LDA gives Mg2BeHgZn2Te6 [C2] (remark: doubtful: it includes the strain energy of another functional's geometry) an energy of mixing ΔE_mix (reference states: MgHgZnTe₃ and MgBeZnTe₃, both in space group Imm2) of -7.460 meV/atom.